Simulation summary

## Ir6CoNi (C2/m), neutral Co-on-Ir antisite (next to 1 Co, 8 Ir and 3 Ni), 32-atom cell, from the pure elements
r2SCAN results
remark: doubtful: it includes the strain energy of another functional's geometry
E$_{form}$: -0.03 eV

## trigonal Al$_{6}$P$_{2}$AsSb$_{3}$ (No. 156), neutral phosphorus monovacancy (site 2 of 2), 48-atom cell, from the pure elements
vdW-DF3-opt2 results
remark: doubtful: it includes the strain energy of another functional's geometry
E$_{form}$: 3.12 eV

## monoclinic Ni$_{3}$Pd$_{2}$Ru$_{3}$Ge$_{8}$ (No. 6), neutral ruthenium interstitial, 32-atom cell, from the pure elements
r2SCAN-L results
remark: doubtful: it includes the strain energy of another functional's geometry
E$_{form}$: 2.97 eV

## tetragonal Ni$_{2}$YGeP (No. 107), neutral yttrium antisite on the nickel site, 25-atom cell, from the pure elements
LDA results
remark: doubtful: it includes the strain energy of another functional's geometry
E$_{form}$: 1.86 eV

## tetragonal Sr$_{15}$Ba (No. 123), neutral strontium monovacancy (site 1 of 7), 32-atom cell, Sr-rich
r2SCAN+SOC results
remark: doubtful: it includes the strain energy of another functional's geometry
E$_{form}$: 1.17 eV

## HfFe2Al (P4/mmm), neutral Fe-on-Hf antisite, 32-atom cell, from the pure elements
SevenNet-0 (machine-learned potential) results
E$_{form}$: 1.05 eV

## monoclinic Ge$_{7}$S$_{2}$Te$_{5}$ (No. 8), neutral sulfur antisite on the tellurium site (site 1 of 5), 56-atom cell, from the pure elements
PET-OMAD-S (machine-learned potential) results
E$_{form}$: -0.21 eV

## monoclinic Cu$_{9}$YCa$_{2}$ (No. 12), neutral calcium monovacancy, 36-atom cell, from the pure elements
r2SCAN results
E$_{form}$: 0.85 eV

## tetragonal Co$_{3}$IrRu$_{3}$Ta (No. 115), neutral tantalum antisite on the cobalt site (next to 2 Co, 2 Ir, 6 Ru and 2 Ta), 32-atom cell, from the pure elements
PBEsol results
E$_{form}$: -0.17 eV

## orthorhombic Al$_{4}$P$_{3}$As (No. 25), neutral aluminum monovacancy (next to 4 P), 32-atom cell, from the pure elements
HSE06 results
E$_{form}$: 5.71 eV

## CaPt4Si2 (P42/mnm), neutral Si interstitial, 28-atom cell, from the pure elements
AM05 results
remark: doubtful: it includes the strain energy of another functional's geometry
E$_{form}$: 1.57 eV

## hexagonal Ga$_{9}$Co$_{2}$Ba (No. 191), neutral gallium monovacancy (10-fold site), 24-atom cell, from the pure elements
MACE-MPA-0 (machine-learned potential) results
E$_{form}$: 0.91 eV